melt-quenched amorphous SnO$_2$-Al$_2$O$_3$-WO$_3$ (molar ratio 66.3:12.4:21.3) / DFT (r2SCAN) (remark: a learned potential made the glass) / static dielectric constant 13.1